DFT results

We ran r2SCAN+rVV10 on Ir2CoNiAl4 (P4/mmm, #123) and found that its N(E) within ~0.4 eV of EF is 0.295 states/eV per atom, its electron spin polarization in an energy window around EF is 20.70 % and its largest atomic spin magnetic moment is 1.046 μB.